First-principles data

(0001)-oriented Zr$_7$C$_4$N$_2$S$_2$ surface in P$\bar{3}$m1, no. 164 | r2SCAN meta-GGA | surface energy: 0.06 J/m2
(0 0 1)-oriented NaCu$_4$Cd$_2$ZnGa$_4$ surface in P4/mbm, no. 127 | r2SCAN meta-GGA | surface energy: 0.92 J/m2
(2 0 1)-oriented Nb$_3$Si$_5$As surface in C2, no. 5 | r2SCAN+rVV10 | surface energy: 1.97 J/m2
(1 0 0)-oriented Cu$_2$O surface in C2/m, no. 12 | r2SCAN+U+rVV10 | surface energy: 1.00 J/m2
(1 1 0)-oriented HfPtSn surface in F$\bar{4}$3m, no. 216 | r2SCAN meta-GGA | surface energy: 1.96 J/m2
(0 0 1)-oriented ThRu$_2$Si$_2$ surface in I4/mmm, no. 139 | r2SCAN+rVV10 | surface energy: 1.91 J/m2
Zr4NbGe3 in I4/mcm, (210) surface | r2SCAN meta-GGA | surface energy: 2.01 J/m2
(2 0 $\bar{1}$)-oriented La$_2$BC surface in C2/m, no. 12 | r2SCAN meta-GGA | surface energy: 0.45 J/m2
(0 1 0)-oriented CsRbAl$_6$O$_4$N$_4$ surface in C222, no. 21 | r2SCAN+rVV10 (remark: may be polar) | surface energy: 2.27 J/m2
Ba3AgWO6F in P21, (001) surface | r2SCAN meta-GGA | surface energy: 0.43 J/m2
Hf8N in P2/m, (101) surface | r2SCAN meta-GGA | surface energy: 2.01 J/m2
(1 1 0)-oriented Ni(BF$_4$)F surface in P$\bar{1}$, no. 2 | r2SCAN+U+rVV10 | surface energy: 0.43 J/m2